Q: What does PBEsol give for a neutral arsenic-on-antimony antisite defect in Al3As2Sb (No. 156) (supercell size: 54 atoms, reference: pure elements)?
A: The energy of formation is -0.79 eV.

Task: estimate the r2SCAN result for a neutral O interstitial in Mn5O8 (C2/m) (26-atom cell, Mn-rich) (remark: doubtful: it includes the strain energy of another functional's geometry).
Answer: energy of formation 5.40 eV

Q: What does PBE give for a neutral vacant oxygen site (next to 6 Mg) in Mg2O3Zn (No. 164) (biaxially strained by +1.2% in the (0001) plane ({111} in cubic notation), cell of 24 atoms, elemental reference states)?
A: The energy of formation is 6.64 eV.

Q: What does PET-OMAD-S (machine-learned potential) give for a neutral Ge vacancy (site 6 of 7) in SiGe7 (Cm) (32-atom cell, Ge-rich)?
A: The energy of formation is 2.27 eV.